Q: What does PBE+D3(BJ) give for ordered GaSe0.5S0.5 (P-6m2)?
A: The volume is 23.1 Å³/atom.

Task: estimate the PBE result for a 2D slab of CdSnO2 (remark: doubtful).
Answer: electron affinity 3.43 eV

Task: estimate the rev-vdW-DF2 result for W2Mo2STe7 (Pm) (-2% axial strain in the [100] direction).
Answer: energy relative to the unstrained cell 4.191 meV/atom and uniaxial stress, positive in tension -2.711 GPa

Q: What does PET-OMat-S (machine-learned potential) give for HfZrWMo3 (R3m) ((0001) in-plane biaxial strain of -3%)?
A: The energy relative to the unstrained cell is 32.45 meV/atom and the mean in-plane stress, positive in tension is -9.765 GPa.